Simulation summary

PBEsol gives NbSiC2 [P3m1, no. 156] ((0001) biaxial strain, ε = -1.6%) a computed energy band gap of 0.00 eV.